Formula  Symmetry  Theory  Volume [Å³/atom]
In<sub>3</sub>BN<sub>2</sub>P<sub>2</sub>  P-4m2, #115  r2SCAN+SOC  16.8